Computed values

Within r2SCAN, BaCaRu3O10 (space group Cm, no. 8) (remark: doubtful: the cell and its end members may not have kept one structure) is found to have an energy of mixing from Ba2Ru3O10 and Ca2Ru3O10 in the C2/m structure of -10.40 meV/atom.